DD-r²SCANH with spin-orbit coupling gives As1 Cu1 In2 S2 (Cm, no. 8) a calculated band gap of 0.8 eV. r2SCAN predicts that Au2Cd3 (P-3m1) has a root-mean-square Fermi velocity of 11.68 10⁵ m/s, a plasma frequency along a of 7.47 eV, a plasma frequency along b of 7.47 eV and a plasma frequency along c of 7.17 eV.